At the r²SCAN level, an O atom (neighbours Ga at 1.81 Å (which has 4 O), Zn at 2.01 Å (3 O), In at 2.43 Å (6 O), In at 2.51 Å (6 O); 3.15 Å from the defect) at an O vacancy (charge 0; the missing O was bonded to 3 In and 1 Zn; nearest metals In at 1.7 Å, Zn at 1.8 Å, In at 2.1 Å, In at 2.6 Å and Zn at 3.5 Å) in amorphous indium gallium zinc oxide with an atomic ratio of In:Ga:Zn = 2:1:2 (remark: such values missed their lab check; a learned potential made the glass) shows a nuclear quadrupole coupling constant C_Q of ¹⁷O of -2.92 MHz and a quadrupolar asymmetry of 0.72.
According to HSE06 on r²SCAN geometries, an O atom (bonded to 1 In and 2 Ga at 1.90 to 2.18 Å) in a-InGaO (In:Ga = 1:2) (undefected host, quenched structure no. 7) (remark: such values missed their lab check; a learned potential made the glass) has a nuclear quadrupole coupling constant C_Q of ¹⁷O of -3.70 MHz.
At the HSE06 on r²SCAN geometries level, an O atom (bonded to 3 In and 1 Ga at 1.94 to 2.31 Å) in a-InGaO (In:Ga = 2:1) (undefected host, quenched structure no. 8) (remark: such values missed their lab check; a learned potential made the glass) shows a nuclear quadrupole coupling constant C_Q of ¹⁷O of 2.85 MHz.
At the HSE06 on r²SCAN geometries level, an O atom (neighbours Zn at 1.95 Å (which has 4 O), Zn at 1.97 Å (4 O), Zn at 1.99 Å (4 O), Zn at 2.01 Å (4 O); 2.16 Å from the defect) at an O vacancy (charge +2; the missing O was bonded to 4 Zn; nearest metals Zn at 2.1 Å, Zn at 2.4 Å, Zn at 2.5 Å, Zn at 2.5 Å and Zn at 3.0 Å) in a-GaZnO (Ga:Zn = 1:5) (remark: such values missed their lab check; a learned potential made the glass) shows a nuclear quadrupole coupling constant C_Q of ¹⁷O of -1.24 MHz and a quadrupolar asymmetry of 0.51.
According to HSE06 on r²SCAN geometries, an O atom (bonded to 4 Zn; 2.96 Å from the defect) at interstitial H (charge -1; as H on metal; nearest metals Zn at 1.6 Å, Zn at 1.8 Å, Ga at 3.2 Å, Ga at 3.4 Å and Zn at 3.5 Å) in a-GaZnO (Ga:Zn = 1:2) (remark: such values missed their lab check; a learned potential made the glass; usually not the lowest form at this charge; includes a lasting rearrangement of the glass) has a nuclear quadrupole coupling constant C_Q of ¹⁷O of -1.82 MHz.
At the HSE06 on r²SCAN geometries level, an O atom (bonded to 1 Ga and 2 Zn; 3.47 Å from the defect) at an O vacancy holding one H (charge -1; as H on metal; the missing O was bonded to 1 Ga and 3 Zn; nearest metals Zn at 1.7 Å, Ga at 1.8 Å, Zn at 2.1 Å, Zn at 2.1 Å and Ga at 3.4 Å) in amorphous indium gallium zinc oxide with an atomic ratio of In:Ga:Zn = 1:3:6 (remark: such values missed their lab check; a learned potential made the glass; it may ionize in a larger cell; metals trap two of the electrons, and in HSE06 such forms are almost never as stable as charge +1) shows a nuclear quadrupole coupling constant C_Q of ¹⁷O of 4.72 MHz.
At the r²SCAN level, an O atom (bonded to 3 Ga; 3.24 Å from the defect) at interstitial H (charge +1; as a hydroxyl; nearest metals Ga at 2.3 Å, Ga at 2.6 Å, In at 2.7 Å, Ga at 2.8 Å and In at 3.0 Å) in amorphous In-Ga-Zn oxide (In:Ga:Zn = 1:2:1) (remark: such values missed their lab check; a learned potential made the glass) shows a nuclear quadrupole coupling constant C_Q of ¹⁷O of 5.53 MHz and a quadrupolar asymmetry of 0.48.
According to HSE06 on r²SCAN geometries, an O atom (bonded to 3 In; 3.80 Å from the defect) at an O vacancy with one H 2.5 Å away (charge -1; as H on metal; the missing O was bonded to 3 In; the metals nearest to the vacant site are In at 1.7 Å, In at 2.0 Å, In at 2.5 Å, In at 3.3 Å and In at 4.0 Å) in In2O3 (amorphous) (remark: such values missed their lab check; a learned potential made the glass; it may ionize in a larger cell; metals trap two of the electrons, and in HSE06 such forms are almost never as stable as charge +1) has a nuclear quadrupole coupling constant C_Q of ¹⁷O of 4.65 MHz.
At the HSE06 on r²SCAN geometries level, an O atom (bonded to 1 In and 2 Ga; 2.80 Å from the defect) at interstitial H (charge -1; as a hydroxyl; nearest metals Ga at 2.3 Å, Zn at 2.6 Å, In at 2.7 Å, Ga at 2.7 Å and Ga at 3.0 Å) in amorphous indium gallium zinc oxide with an atomic ratio of In:Ga:Zn = 3:2:1 (remark: such values missed their lab check; a learned potential made the glass; it may ionize in a larger cell; metals trap two of the electrons, and in HSE06 such forms are almost never as stable as charge +1) shows a nuclear quadrupole coupling constant C_Q of ¹⁷O of 5.70 MHz.
At the HSE06 on r²SCAN geometries level, an O atom (bonded to 2 In and 1 Zn at 1.93 to 2.11 Å) in a-InZnO (In:Zn = 5:1) (undefected host, quenched structure no. 7) (remark: such values missed their lab check; a learned potential made the glass) shows a nuclear quadrupole coupling constant C_Q of ¹⁷O of 5.85 MHz.
At the HSE06 on r²SCAN geometries level, an O atom (bonded to 2 In, 1 Ga and 1 Zn at 1.94 to 2.22 Å) in amorphous indium gallium zinc oxide with an atomic ratio of In:Ga:Zn = 5:1:6 (undefected host, quenched structure no. 5) (remark: such values missed their lab check; a learned potential made the glass) shows a nuclear quadrupole coupling constant C_Q of ¹⁷O of 2.84 MHz.
According to HSE06 on r²SCAN geometries, an O atom (bonded to 2 Ga and 1 Zn; 2.99 Å from the defect) at an O vacancy holding one H (charge -1; as H on metal; the missing O was bonded to 1 In, 2 Ga and 1 Zn; nearest metals Ga at 1.7 Å, Zn at 2.1 Å, In at 2.3 Å, Ga at 2.6 Å and Ga at 3.4 Å) in amorphous indium gallium zinc oxide with an atomic ratio of In:Ga:Zn = 1:4:1 (remark: such values missed their lab check; a learned potential made the glass; metals trap two of the electrons, and in HSE06 such forms are almost never as stable as charge +1; includes a lasting rearrangement of the glass; the sign means little, as η is near 1) has a nuclear quadrupole coupling constant C_Q of ¹⁷O of -3.34 MHz.
According to HSE06 on r²SCAN geometries, an O atom (bonded to 1 In and 2 Zn at 1.92 to 2.06 Å) in amorphous In-Ga-Zn oxide (In:Ga:Zn = 2:3:1) (defect-free, quenched sample 6) (remark: such values missed their lab check; a learned potential made the glass) has a nuclear quadrupole coupling constant C_Q of ¹⁷O of 3.98 MHz.
At the LAK on r²SCAN geometries level, an O atom (bonded to 1 In, 1 Ga and 2 Zn; 3.38 Å from the defect) at an O vacancy with one H 2.4 Å away (charge -1; as H on metal; the missing O was bonded to 3 In and 1 Ga; the metals nearest to the vacant site are Ga at 1.4 Å, In at 1.9 Å, In at 2.1 Å, In at 2.5 Å and Ga at 3.4 Å) in InGaZnO4 (amorphous) (remark: such values missed their lab check; a learned potential made the glass; it may ionize in a larger cell; metals trap two of the electrons, and in HSE06 such forms are almost never as stable as charge +1) shows a nuclear quadrupole coupling constant C_Q of ¹⁷O of 2.65 MHz.
At the LAK on r²SCAN geometries level, an O atom (bonded to 2 Ga and 1 Zn; 3.22 Å from the defect) at interstitial H (charge +1; as a hydroxyl; nearest metals Ga at 2.3 Å, Ga at 2.8 Å, Ga at 2.9 Å, Zn at 2.9 Å and Ga at 3.1 Å) in amorphous Ga-Zn oxide (Ga:Zn = 5:1) (remark: such values missed their lab check; a learned potential made the glass) shows a nuclear quadrupole coupling constant C_Q of ¹⁷O of 5.71 MHz.
At the HSE06 on r²SCAN geometries level, an O atom (bonded to 1 In and 2 Ga; 2.34 Å from the defect) at an O vacancy (charge +2; the missing O was bonded to 1 In and 2 Ga; nearest metals Ga at 2.4 Å, Ga at 2.6 Å, In at 2.6 Å, In at 3.0 Å and Ga at 3.1 Å) in amorphous In-Ga oxide (In:Ga = 1:5) (remark: such values missed their lab check; a learned potential made the glass; includes a lasting rearrangement of the glass) shows a nuclear quadrupole coupling constant C_Q of ¹⁷O of 6.84 MHz.
According to LAK on r²SCAN geometries, an O atom (bonded to 3 In and 1 Ga; 2.46 Å from the defect) at an O vacancy holding one H (charge -1; as H on metal; the missing O was bonded to 1 In and 2 Ga; nearest metals Ga at 1.6 Å, Ga at 1.6 Å, In at 2.3 Å, In at 3.4 Å and Ga at 3.6 Å) in a-InGaO (In:Ga = 1:1) (remark: such values missed their lab check; a learned potential made the glass; metals trap two of the electrons, and in HSE06 such forms are almost never as stable as charge +1) has a nuclear quadrupole coupling constant C_Q of ¹⁷O of -2.86 MHz.
According to r²SCAN, an O atom (bonded to 1 Ga and 2 Zn; 3.23 Å from the defect) at interstitial H (charge -1; as a hydroxyl; nearest metals Ga at 2.4 Å, Ga at 2.5 Å, Ga at 2.6 Å, Ga at 2.8 Å and Zn at 3.0 Å) in a-GaZnO (Ga:Zn = 2:1) (remark: such values missed their lab check; a learned potential made the glass; metals trap two of the electrons; includes a lasting rearrangement of the glass; the sign means little, as η is near 1) has a nuclear quadrupole coupling constant C_Q of ¹⁷O of -4.28 MHz and a quadrupolar asymmetry of 0.95.
At the r²SCAN level, an O atom (bonded to 1 Ga and 2 Zn; to 1 Ga and 3 Zn without the defect; 2.23 Å from the defect) at an O vacancy (charge +2; the missing O was bonded to 2 Ga and 2 Zn; nearest metals Ga at 1.9 Å, Zn at 2.4 Å, Ga at 2.4 Å, Zn at 2.5 Å and Zn at 3.6 Å) in amorphous indium gallium zinc oxide with an atomic ratio of In:Ga:Zn = 2:1:3 (remark: such values missed their lab check; a learned potential made the glass; includes a lasting rearrangement of the glass) shows a nuclear quadrupole coupling constant C_Q of ¹⁷O of 5.25 MHz and a quadrupolar asymmetry of 0.77.
According to HSE06 on r²SCAN geometries, an O atom (bonded to 2 In and 2 Zn at 2.05 to 2.19 Å) in amorphous In-Zn oxide (In:Zn = 1:1) (defect-free, quenched sample 7) (remark: such values missed their lab check; a learned potential made the glass) has a nuclear quadrupole coupling constant C_Q of ¹⁷O of -1.20 MHz.
At the r²SCAN level, an O atom (bonded to 3 In and 1 Zn; 3.25 Å from the defect) at an O vacancy holding one H (charge -1; as H on metal; the missing O was bonded to 2 In and 2 Zn; nearest metals Zn at 2.1 Å, Zn at 2.2 Å, In at 2.5 Å, In at 2.5 Å and In at 3.2 Å) in amorphous In-Zn oxide (In:Zn = 2:1) (remark: such values missed their lab check; a learned potential made the glass; the structure isn't a minimum in HSE06; it may ionize in a larger cell; metals trap two of the electrons, and in HSE06 such forms are almost never as stable as charge +1; includes a lasting rearrangement of the glass) shows a nuclear quadrupole coupling constant C_Q of ¹⁷O of 1.97 MHz and a quadrupolar asymmetry of 0.53.
At the HSE06 on r²SCAN geometries level, an O atom (bonded to 2 In and 2 Zn; 2.67 Å from the defect) at an O vacancy holding one H (charge -1; as H on metal; the missing O was bonded to 2 In and 2 Zn; nearest metals Zn at 1.8 Å, Zn at 2.0 Å, In at 2.3 Å, In at 2.7 Å and Zn at 3.4 Å) in a-InZnO (In:Zn = 1:5) (remark: such values missed their lab check; a learned potential made the glass; it may ionize in a larger cell; metals trap two of the electrons, and in HSE06 such forms are almost never as stable as charge +1; the sign means little, as η is near 1) shows a nuclear quadrupole coupling constant C_Q of ¹⁷O of -2.12 MHz.
According to HSE06 on r²SCAN geometries, an O atom (bonded to 2 Ga and 2 Zn; 3.14 Å from the defect) at an O vacancy with one H 2.5 Å away (charge -1; as H on metal; the missing O was bonded to 1 Ga and 2 Zn; the metals nearest to the vacant site are Ga at 1.6 Å, Zn at 1.7 Å, Zn at 2.2 Å, Ga at 2.9 Å and Ga at 3.3 Å) in a-GaZnO (Ga:Zn = 1:1) (remark: such values missed their lab check; a learned potential made the glass; metals trap two of the electrons; the sign means little, as η is near 1) has a nuclear quadrupole coupling constant C_Q of ¹⁷O of 3.08 MHz.
At the HSE06 on r²SCAN geometries level, an O atom (bonded to 1 In, 1 Ga and 2 Zn; 2.80 Å from the defect) at an O vacancy holding one H (charge -1; as H on metal; the missing O was bonded to 1 Ga and 2 Zn; nearest metals Ga at 1.6 Å, Zn at 1.7 Å, Zn at 2.3 Å, Zn at 3.1 Å and Zn at 3.2 Å) in amorphous indium gallium zinc oxide with an atomic ratio of In:Ga:Zn = 1:1:4 (remark: such values missed their lab check; a learned potential made the glass; metals trap two of the electrons, and in HSE06 such forms are almost never as stable as charge +1; the sign means little, as η is near 1) shows a nuclear quadrupole coupling constant C_Q of ¹⁷O of 2.80 MHz.
At the HSE06 on r²SCAN geometries level, an O atom (bonded to 2 In and 1 Ga; 3.15 Å from the defect) at interstitial H (charge -1; as a hydroxyl; nearest metals In at 2.4 Å, In at 2.7 Å, In at 2.8 Å, Ga at 2.9 Å and In at 3.4 Å) in amorphous indium gallium zinc oxide with an atomic ratio of In:Ga:Zn = 10:1:1 (remark: such values missed their lab check; a learned potential made the glass; the structure isn't a minimum in HSE06; it may ionize in a larger cell; metals trap two of the electrons, and in HSE06 such forms are almost never as stable as charge +1; includes a lasting rearrangement of the glass) shows a nuclear quadrupole coupling constant C_Q of ¹⁷O of 5.65 MHz.
At the HSE06 on r²SCAN geometries level, an O atom (bonded to 2 In and 1 Ga; 3.21 Å from the defect) at interstitial H (charge -1; as a hydroxyl; nearest metals In at 2.6 Å, Ga at 2.7 Å, In at 2.8 Å, Ga at 2.8 Å and In at 2.8 Å) in amorphous indium gallium zinc oxide with an atomic ratio of In:Ga:Zn = 2:2:1 (remark: such values missed their lab check; a learned potential made the glass; metals trap two of the electrons, and in HSE06 such forms are almost never as stable as charge +1; includes a lasting rearrangement of the glass) shows a nuclear quadrupole coupling constant C_Q of ¹⁷O of 4.33 MHz.
According to HSE06 on r²SCAN geometries, an O atom (bonded to 2 In and 1 Ga; 3.62 Å from the defect) at interstitial H (charge -1; as a hydroxyl; nearest metals Zn at 2.4 Å, In at 2.7 Å, In at 3.1 Å, Ga at 3.1 Å and Ga at 3.2 Å) in amorphous indium gallium zinc oxide with an atomic ratio of In:Ga:Zn = 4:1:1 (remark: such values missed their lab check; a learned potential made the glass; it may ionize in a larger cell; metals trap two of the electrons, and in HSE06 such forms are almost never as stable as charge +1; includes a lasting rearrangement of the glass) has a nuclear quadrupole coupling constant C_Q of ¹⁷O of 4.45 MHz.
According to HSE06 on r²SCAN geometries, an O atom (bonded to 3 In; 2.81 Å from the defect) at an O vacancy holding two H (charge 0; as two H on metals; the missing O was bonded to 2 In and 1 Ga; nearest metals In at 1.8 Å, Ga at 2.0 Å, In at 2.9 Å, Zn at 3.1 Å and In at 3.3 Å) in amorphous indium gallium zinc oxide with an atomic ratio of In:Ga:Zn = 3:1:1 (remark: such values missed their lab check; a learned potential made the glass; includes a lasting rearrangement of the glass) has a nuclear quadrupole coupling constant C_Q of ¹⁷O of 3.46 MHz.
At the LAK on r²SCAN geometries level, an O atom (bonded to 4 In; 3.48 Å from the defect) at an O vacancy holding one H (charge -1; as H on metal; the missing O was bonded to 4 In; nearest metals In at 2.0 Å, In at 2.3 Å, In at 2.3 Å, In at 2.3 Å and In at 3.6 Å) in a-InGaO (In:Ga = 3:1) (remark: such values missed their lab check; a learned potential made the glass; it may ionize in a larger cell; metals trap two of the electrons, and in HSE06 such forms are almost never as stable as charge +1) shows a nuclear quadrupole coupling constant C_Q of ¹⁷O of -2.35 MHz.
At the HSE06 on r²SCAN geometries level, an O atom (bonded to 2 In and 1 Ga; to 2 In and 2 Ga without the defect; 3.89 Å from the defect) at an O vacancy holding one H (charge -1; as H on metal; the missing O was bonded to 2 Ga and 1 Zn; nearest metals Ga at 1.5 Å, Ga at 1.6 Å, Zn at 2.0 Å, Ga at 3.5 Å and Zn at 3.5 Å) in amorphous indium gallium zinc oxide with an atomic ratio of In:Ga:Zn = 1:3:2 (remark: such values missed their lab check; a learned potential made the glass; metals trap two of the electrons, and in HSE06 such forms are almost never as stable as charge +1; the sign means little, as η is near 1) shows a nuclear quadrupole coupling constant C_Q of ¹⁷O of 3.67 MHz.
At the r²SCAN level, an O atom (bonded to 2 In and 2 Zn; 3.90 Å from the defect) at an O vacancy (charge 0; the missing O was bonded to 3 In and 1 Zn; nearest metals In at 1.8 Å, In at 2.0 Å, Zn at 2.5 Å, In at 2.7 Å and In at 3.5 Å) in a-InZnO (In:Zn = 1:3) (remark: such values missed their lab check; a learned potential made the glass; it may ionize in a larger cell; the sign means little, as η is near 1) shows a nuclear quadrupole coupling constant C_Q of ¹⁷O of -2.72 MHz and a quadrupolar asymmetry of 0.96.
According to r²SCAN, an O atom (bonded to 3 In; 3.58 Å from the defect) at an O vacancy with one H 3.7 Å away (charge -1; as H on metal; the missing O was bonded to 1 In, 1 Ga and 1 Zn; the metals nearest to the vacant site are In at 2.2 Å, In at 2.6 Å, Ga at 3.3 Å, Zn at 3.6 Å and Ga at 3.8 Å) in amorphous indium gallium zinc oxide with an atomic ratio of In:Ga:Zn = 2:1:1 (remark: such values missed their lab check; a learned potential made the glass; it may ionize in a larger cell; metals trap two of the electrons, and in HSE06 such forms are almost never as stable as charge +1; includes a lasting rearrangement of the glass) has a nuclear quadrupole coupling constant C_Q of ¹⁷O of 5.93 MHz and a quadrupolar asymmetry of 0.03.